amorphous InGaZnO4 with a surface OH density of 6.9 nm⁻², Si atom (bonded to H and 3 N, and to O of the surface) of intact adsorbed SiH(NMe2)3, coverage = 0.86/nm2
functional: r2SCAN ΔSCF on r2SCAN+rVV10 geometries
remark: not checked against measurements; one small patch, and a learned potential made the glass; the surface is metastable, as it has a lower form; at best metastable, as a reacted form is lower
core-level Si 2p3/2 binding-energy shift (relative to Si bonded to H and 3 N in gaseous SiH(NMe2)3): -0.09 eV
initial-state part of the Si 2p3/2 shift (relative to Si bonded to H and 3 N in gaseous SiH(NMe2)3): 1.10 eV
final-state (screening) part of the Si 2p3/2 shift (relative to Si bonded to H and 3 N in gaseous SiH(NMe2)3): -1.19 eV

In-Zn-O in the amorphous phase (In:Zn at. ratio 1:5), O atom (bonded to 5 Zn at 2.04 to 2.13 Å), sample 1, generated by quenching, no defect introduced
functional: HSE06 on r2SCAN geometries
remark: such values missed their lab check; a learned potential made the glass
¹⁷O C_Q: 1.38 MHz

an extra Li atom in amorphous In2O3, charge +1, Fermi level at mid-gap, mean over cells' lowest sites
functional: PBEsol on r2SCAN geometries
remark: not checked against measurements; a learned potential made the glass
insertion energy relative to bulk Li: -3.47 eV
E_sol vs. isolated Li atom: -5.15 eV

pristine copper (111) substrate, Sn atom (in Br2Sn; bonded to 2 Br, and to 3 Cu of the surface) of reacted SnBr4 (split into Br2Sn (on Cu) and 2 × Br (on Cu)), coverage = 1.14/nm2
functional: r2SCAN ΔSCF on r2SCAN+rVV10 geometries
remark: not checked against measurements; other products may be lower
tin 3d5/2 core-electron binding energy shift (ΔCEBE) from Sn bonded to 4 Br in gaseous SnBr4, after addition of the work function of the surface without adsorbate: -3.91 eV
initial-state contribution to ΔCEBE(Sn 3d5/2) w.r.t. Sn bonded to 4 Br in an isolated SnBr4 molecule, with the work function φ of the adsorbate-free slab added: -1.15 eV
screening contribution to the Sn 3d5/2 binding energy shift with respect to Sn bound to 4 Br in gaseous SnBr4, with the work function of the adsorbate-free surface added: -2.76 eV

near-interface Ga vacancy in an a-Al2O3/a-InGa3Zn2O8 stack, 2.2 Å into the a-InGa3Zn2O8 from interface 1
functional: r2SCAN
remark: one site in one model; a metastable level in HSE06; the glass itself may hold the carrier; the defect moves or rebonds away from this site; the same calculation in HSE06 missed its lab check
defect level (-2/-3) above EV of a-InGa3Zn2O8: 0.69 eV

the reaction H2O* + Cl* → HCl* + OH* on Si/Ti-terminated C54-TiSi2(131) (axes a < b < c)
functional: rev-vdW-DF2
remark: this method missed its lab check; freeing the products takes more than this barrier; a reactant or product has no intact minimum
ETS − EIS, with the reactants adsorbed separately as the initial state: 1.31 eV

perovskite-type BaTiO3 co-doped on the Ti sublattice with 1 Y and 1 Nb per 8 formula units, energetically most favorable arrangement found, stress-free monoclinic cell (Cm)
functional: LDA
remark: not checked against measurements
computed bandgap: 1.97 eV

sapphire (aluminium oxide), V_O–V_O complex, charge +1, spin 1/2, about Ci symmetry, nucleus: O with 4 Al at 1.86 to 1.99 Å, 1.94 Å from the atom with the most spin, mean of 2 alike
functional: DD-PBE0 on HSE06 geometries
Fermi contact hyperfine coupling a_iso of ¹⁷O: -12.7 MHz
anisotropic ¹⁷O hyperfine coupling constant b (A∥ = a + 2b): -3.19 MHz
e²qQ/h for ¹⁷O: 1.92 MHz
∫(ρ↑ − ρ↓) dV over the atom's Voronoi cell: 0.025 electrons

Al at the coherent twin boundary of a Σ3 (111)[1-10] symmetric tilt bicrystal of fcc Rh, Rh-site substitution, solute areal density 5.33 nm⁻²
functional: r2SCAN + Landauer transport
remark: this method missed its lab check on pure metals' clean boundaries; may not be converged
solute-induced increase in specific grain boundary resistance: 0.328 fΩ m²
area-specific resistance: 0.401 fΩ m²
mean probability of electron backscattering at the interface: 47.0 %
G/A (Landauer): 1.172 ×10¹⁵ S/m²

a Si vacancy with added 4 H near the interface of SiO2 on Si(001) (model 3), 3.4 Å into the Si from interface 1
functional: HSE06
remark: one site in one model; a nearby site is lower; a lower state of another sort isn't counted; includes a wider rearrangement of the stack; not checked against measurements
passivation energy gain relative to 4 free H atoms (positive = bound), for charge 0 both with and without the added atoms: 11.82 eV
binding energy (positive if bound) relative to 4 free H atoms (Fermi level at the VBM of Si): 11.82 eV
binding energy (positive if bound) relative to 4 free H atoms (Fermi level at mid-gap of Si): 11.82 eV

β-trisilicon tetranitride, point defect Ag_i, charge +1, atom: Ag with 9 N at 2.39 to 2.82 Å and 5 Si at 2.75 to 3.08 Å, part of the defect
functional: HSE06 ΔSCF on r2SCAN geometries
remark: such values missed their lab check, which had only other elements
Ag 3d XPS chemical shift vs. Ag on the Si site (q = -3): 4.60 eV

wurtzite zinc monoxide, F_O–Cu_Zn complex, charge +1, spin 1/2, about Cs symmetry, nucleus: F with 3 Zn at 2.10 to 2.12 Å, part of the defect, 2.48 Å from the atom with the most spin
functional: r2SCAN on HSE06 geometries
∫(ρ↑ − ρ↓) dV over the atom's Voronoi cell: -0.002 electrons

gaseous Rh(NH2)(OAc)2⁺, doublet, cation of: bis(acetato)(amido)rhodium
functional: ωB97X-D3(BJ)
max. bond angle O-Rh-O: 178 deg

W3Ni2N (P4132), r2SCAN structure
functional: PBEsol + Boltzmann transport with a constant relaxation time
remark: the same calculation in r2SCAN missed its lab check on Hall coefficients for a constant mean free path
295 K ordinary Hall coeff. (low field, − for electrons, + for holes): 3.89 ×10⁻¹⁰ m³/C

interstitial O in amorphous In-Ga-Zn oxide (In:Ga:Zn = 5:1:6), at a site where it rests at charge 0 as a peroxide ion, with O bonded to Ga at 1.88 Å, Zn at 1.98 Å, and O bonded to Zn at 1.98 Å, Zn at 2.01 Å, Fermi level at the conduction band minimum, against ½O2
functional: r2SCAN
remark: a learned potential made the glass; not checked against measurements, and a related check on crystals missed; one site in one model
defect formation energy E^f[X^q] for q = 0: 0.47 eV

pristine (-111) facet of m-HfO2, one impact of a neutral 5 eV O atom, incident along the normal, aimed at a point 0.1 Å from the highest Hf atom, on a line that passes 1.69 Å from O at the top and 0.10 Å from Hf 0.9 Å below the top, slab at 0 K
functional: r2SCAN molecular dynamics
remark: not checked against measurements; the total energy wasn't well conserved; one trajectory, not a mean
final translational energy E_f of scattered O: 1.84 eV
energy ratio E1/E0 of the scattered O projectile: 36.7 %

Au vacancy on Al/Au-terminated fluorite AuAl2(110), bulk-truncated surface
functional: RPBE
remark: not checked against measurements; its lowest form is Al vacancy plus Al on Au's site; may depend on the cell's size; this ideal face wouldn't be stable in equilibrium
E_f,eff (300 °C, stoichiometric bulk reference): 0.97 eV

a 5-layer stack of MoS2 in AbA BcB CbC BaB AcA stacking, sites lettered from the bottom, anions in capitals
functional: LDA
remark: not checked against measurements
VB edge position relative to E_vac on the upper side: -5.536 eV
conduction band minimum relative to the top vacuum level: -4.768 eV

an isolated pair of neutral Xe and Pt atoms, lowest electronic state found, head-on collision, by centre-of-mass energy
functional: scalar-relativistic ωB97M-V
remark: not checked against measurements
minimum interatomic separation R_min in a collision at 300 eV: 1.031 Å
minimum interatomic separation R_min in a collision at 1000 eV: 0.773 Å
minimum interatomic separation R_min in a collision at 3000 eV: 0.569 Å

wurtzite GaN doped with 16.7% Y on the cation sites, (0001) film, +1% epitaxial strain, one Ga40Y8N48 SQS supercell, single-domain state
functional: r2SCAN+rVV10
remark: this method missed its lab check
effective thin-film piezoelectric coefficient d33,f (substrate-clamped, along the surface normal): 5.82 pm/V

OH-terminated amorphous TiO2 (4.1 OH nm⁻²), reaction O-H* + TiCl4 → O-TiCl3* + HCl at a full inhibitor layer of butanethiol (bound by BuSH + OH* → C4H9S* + H2O; 2.7 per nm²), less one molecule per cell,, surface cell area 1.46 nm², p = 10 Pa
functional: transition-state theory on HSE06-D3(BJ)//r2SCAN+rVV10
remark: not checked against measurements; a higher saddle may lie on the way; an unconfirmed saddle; one patch of a glass that a learned potential made; with estimated vibrations
log10 of the net rate per site in s⁻¹ at 150 °C, ignoring competing reactions: 2.0
log10 of the net rate per site in s⁻¹ at 250 °C, ignoring competing reactions: 3.9
log10 of the net rate per site in s⁻¹ at 350 °C, ignoring competing reactions: 4.2

Ru (P63/mmc), (10-12) surface, unreconstructed, terrace ending in a close pair of planes, vicinal to (10-11), lowest-energy edge termination in PBEsol, whose least coordinated atom is Ru with 7 neighbours
functional: RPBE on rescaled PBEsol geometries
remark: not checked against measurements
specific surface energy: 2.83 J m⁻²

Cu at the coincidence interface of Ru(0001) with Ti-terminated TiN(111), one solute atom per 1.01 nm², matched at 16:13 surface cells, rotated by 13.9°, TiN strained by 0.3% and 0.3%
functional: RPBE
remark: the same calculation in r2SCAN missed its lab check; an idealized interface, with no sites tried inside the TiN; the conductor would break within itself first
Rice-Wang change in cleavage work per impurity atom (negative when embrittling), impurity left on the TiN side of the cleaved interface: -0.41 eV

gaseous TaHCl3, name: trichlorohydridotantalum
functional: ωB97M-V//ωB97X-D3(BJ)
remark: not checked against measurements
VIE: 7.84 eV
AIE: 7.44 eV
EA_v: 1.42 eV
adiabatic electron affinity: 1.72 eV
negative-ion vertical detachment energy: 2.09 eV

wurtzite AlN with Sc on 20.8% of the cation sites, stress-free, one quasi-random Al38Sc10N48 cell
functional: LDA
a-axis lattice parameter: 3.180 Å
lattice parameter c: 4.957 Å

Al3 Y1 (P63/mmc), Al_Y-V_Y pair
functional: r2SCAN
remark: not checked against measurements
saddle-point volume minus initial-state volume for a jump along c: 10.4 Å³
Vineyard prefactor of the jump rate, c-axis hop: 580 THz
absolute value of the imaginary vibrational frequency at the transition state for the jump along the c axis: 2.0 THz

CrB-type tantalum monoboride, relaxed using the r2SCAN functional, c the shortest axis and b the longest
functional: LAK
ballistic conductance per unit area across the (001) plane: 0.553 ×10¹⁵ S/m²
ballistic conductance per unit area across the (100) plane: 0.439 ×10¹⁵ S/m²
ballistic conductance per unit area across the (010) plane: 0.545 ×10¹⁵ S/m²
ballistic conductance per unit area across the (110) plane: 0.456 ×10¹⁵ S/m²
ballistic conductance per unit area across the (101) plane: 0.483 ×10¹⁵ S/m²
ballistic conductance per unit area across the (011) plane: 0.555 ×10¹⁵ S/m²

CdCl2-type nickel diiodide
functional: rev-vdW-DF2
remark: open d shells are described poorly without a U
atomic volume: 28.6 Å³/atom

gas-phase DEA reaction C2H3Cl + e⁻ → C2H3 + Cl⁻, parent molecule: chloroethylene
functional: ωB97M-V//ωB97X-D3(BJ)
remark: not checked against measurements
reaction threshold energy from thermochemistry at 0 K: 0.48 eV

aqueous conversion of [CoCl(OH)(H2O)3] (trigonal bipyramidal, quartet) to [CoCl(OH)(H2O)2] (tetrahedral, quartet), water in the balanced reaction taken as liquid
functional: ωB97M-V/SMD//B3LYP-D4 with no outer waters
remark: not checked against measurements
ΔG° at 25 °C: -1.4 kJ/mol

pristine Ru(0001) against a methylated amorphous SiO2 model of SiOCH bearing 2.8 Si-CH3 and 1.4 OH groups per nm², initial uptake of tricarbonyl(2,3-dimethylbutadiene)ruthenium after the inhibitor bis(dimethylamino)dimethylsilane (100 Pa; a full layer wherever it stays), at 10 Pa precursor
functional: transition-state theory on optB88-vdW//r2SCAN+rVV10 (no better than guessing on published processes)
remark: r2SCAN+rVV10 missed its lab check on sticking probabilities; first steps on ideal surfaces, not a film's selectivity; one patch of a glass that a learned potential made; the slab may have a lower form; this approach missed its lab check on selectivity; uptake on Ru(0001) may be too high; uptake on SiOCH may be too high
log10 of the ratio of the uptake rate on Ru(0001) to that on SiOCH at 150 °C: 3.3
log10 of the ratio of the uptake rate on Ru(0001) to that on SiOCH at 250 °C: 2.7
log10 of the ratio of the uptake rate on Ru(0001) to that on SiOCH at 350 °C: 2.3

SiF2I2 adsorbed on the Co/Si termination of CoSi(100)
functional: detailed balance with unit sticking on r2SCAN+rVV10//rev-vdW-DF2
remark: the same calculation in rev-vdW-DF2 missed its lab check on binding energies; the slab's lower magnetic state isn't used
base-10 logarithm of the desorption rate constant in s⁻¹ at 200 °C: 2.9
base-10 logarithm of the desorption rate constant in s⁻¹ at 300 °C: 5.3
base-10 logarithm of the desorption rate constant in s⁻¹ at 400 °C: 7.0